1. ZrTiO4(100) surface (space group C2/m), slab thickness = 5.2 Å: PBE γ_surf 0.84 J m-2